Computed values

DFT-r2SCAN predicts that Hf<sub>3</sub>N in P6<sub>3</sub>22 has a resistivity × MFP, worst axis of 82.9 ×10⁻¹⁶ Ω m².

DFT-r2SCAN gives AuNi<sub>4</sub>La<sub>2</sub>Si<sub>3</sub> in P-4m2 a resistivity × MFP, worst axis of 27.0 ×10⁻¹⁶ Ω m².

r²SCAN+rVV10 gives PtLa<sub>2</sub>S in R-3m a resistivity × MFP, worst axis of 50.4 ×10⁻¹⁶ Ω m².

DFT-r2SCAN gives Sn<sub>3</sub>ZnNi<sub>4</sub>Y<sub>2</sub> in P-4m2 a resistivity × MFP, worst axis of 18.2 ×10⁻¹⁶ Ω m².

r²SCAN+rVV10 gives RhNbCa in P4/nmm a resistivity × MFP, worst axis of 28.4 ×10⁻¹⁶ Ω m².

DFT-r2SCAN predicts that Ti4GaSnN2 in P-6m2 has a resistivity × MFP, worst axis of 21.4 ×10⁻¹⁶ Ω m².

DFT-r2SCAN gives CoPt2S4 in Imma a resistivity × MFP, worst axis of 24.5 ×10⁻¹⁶ Ω m².

DFT-r2SCAN gives Pt<sub>7</sub>Hf in I4/mmm a resistivity × MFP, worst axis of 21.9 ×10⁻¹⁶ Ω m².

DFT-r2SCAN gives La2Au4InGa3 in P-4m2 a resistivity × MFP, worst axis of 18.1 ×10⁻¹⁶ Ω m².

DFT-r2SCAN gives Fe<sub>4</sub>MnZr<sub>5</sub> in P4/mmm a resistivity × MFP, worst axis of 32.8 ×10⁻¹⁶ Ω m².

DFT-r2SCAN gives Ga<sub>2</sub>Ta<sub>2</sub>Y in I4/mmm a resistivity × MFP, worst axis of 12.0 ×10⁻¹⁶ Ω m².

DFT-r2SCAN predicts that BiSn<sub>4</sub>In<sub>2</sub> in Cmmm has a resistivity × MFP, worst axis of 17.9 ×10⁻¹⁶ Ω m².

DFT-r2SCAN predicts that SnNiLa<sub>2</sub>N in P2<sub>1</sub>/m has a resistivity × MFP, worst axis of 162 ×10⁻¹⁶ Ω m².

DFT-r2SCAN gives EuRu2P2 in I4/mmm a resistivity × MFP, worst axis of 19.2 ×10⁻¹⁶ Ω m² and a current spin polarisation P of -20 %.

DFT-r2SCAN predicts that PtIrZr<sub>4</sub> in P4/mcc has a resistivity × MFP, worst axis of 18.8 ×10⁻¹⁶ Ω m².

DFT-r2SCAN predicts that Hf4GeAs in P4/mcc has a resistivity × MFP, worst axis of 45.6 ×10⁻¹⁶ Ω m².

DFT-r2SCAN gives Au<sub>8</sub>Ag<sub>3</sub>Cu<sub>2</sub> in P2/m a resistivity × MFP, worst axis of 14.9 ×10⁻¹⁶ Ω m².

DFT-r2SCAN gives FePd4In in C2/m a resistivity × MFP, worst axis of 13.6 ×10⁻¹⁶ Ω m² and a current spin polarisation P of 56 %.

DFT-r2SCAN predicts that AlMg<sub>3</sub>La<sub>2</sub> in R-3m has a resistivity × MFP, worst axis of 21.9 ×10⁻¹⁶ Ω m².

DFT-r2SCAN predicts that ordered TiFeCoIn<sub>0.5</sub>Ga<sub>0.5</sub> in P-4m2 has a resistivity × MFP, worst axis of 47.5 ×10⁻¹⁶ Ω m².

DFT-r2SCAN predicts that Ir<sub>2</sub>Ag<sub>3</sub>LiO<sub>6</sub> in C2/m has a resistivity × MFP, worst axis of 102 ×10⁻¹⁶ Ω m² and a current spin polarisation P of -100 %.

DFT-r2SCAN predicts that Ni<sub>3</sub>Fe<sub>2</sub>La in P6/mmm has a resistivity × MFP, worst axis of 23.0 ×10⁻¹⁶ Ω m² and a current spin polarisation P of 58 %.

DFT-r2SCAN gives Al<sub>9</sub>Co<sub>2</sub>La in I4<sub>1</sub>/amd a resistivity × MFP, worst axis of 43.7 ×10⁻¹⁶ Ω m².

DFT-r2SCAN predicts that Ag<sub>2</sub>PdCa<sub>4</sub> in R-3m has a resistivity × MFP, worst axis of 23.5 ×10⁻¹⁶ Ω m².

DFT-r2SCAN gives Hf3Ti2Sn3 in P63/mcm a resistivity × MFP, worst axis of 35.1 ×10⁻¹⁶ Ω m².

DFT-r2SCAN gives GaTi<sub>4</sub>PN<sub>2</sub> in P-6m2 a resistivity × MFP, worst axis of 22.8 ×10⁻¹⁶ Ω m².

DFT-r2SCAN predicts that SrCoGe3 in I4mm has a resistivity × MFP, worst axis of 23.7 ×10⁻¹⁶ Ω m².

DFT-r2SCAN predicts that Ca2Pt2Si in Fdd2 has a resistivity × MFP, worst axis of 70.3 ×10⁻¹⁶ Ω m².

DFT-r2SCAN predicts that Ti3TaMo in C2/m has a resistivity × MFP, worst axis of 24.1 ×10⁻¹⁶ Ω m².

r²SCAN+rVV10 gives Y<sub>4</sub>BCl<sub>5</sub> in C2/m a resistivity × MFP, worst axis of 188 ×10⁻¹⁶ Ω m².

DFT-r2SCAN gives TaP<sub>3</sub> in Imm2 a resistivity × MFP, worst axis of 159 ×10⁻¹⁶ Ω m².

DFT-r2SCAN predicts that NiLaSi<sub>3</sub> in I4mm has a resistivity × MFP, worst axis of 52.4 ×10⁻¹⁶ Ω m².